* ZrS2 (R-3m): rVV10 wavenumber of the lowest-lying optical phonon at the Brillouin zone centre (negative if imaginary) 137.9 cm-1
* AlIn2O9Y3 (Cc, monoclinic): r2SCAN highest zone-center phonon frequency of the computed cell 686.8 cm-1, YInO3–YAlO3 mixing energy (P63cm endmembers as reference) -7.597 meV/atom
* Ge2NbSi2W (Cm, monoclinic): PBEsol wavenumber of the lowest-lying optical phonon at the Brillouin zone centre (negative if imaginary) 151.4 cm-1, electron-phonon interaction constant lambda 0.230, electronic mean free path at T = 300 K 11.92 nm
* PdNiSn (P4/nmm): r²SCAN+rVV10 DOS within ~0.2 eV of EF 0.250 states/eV per atom